Ta((CH3)3CN)(N(CH3)2)2N adsorbed on N-terminated ε-TaN(10-11) was studied in rev-vdW-DF2, where its length of the C–H bond in the adsorbed state equals 1.14 Å.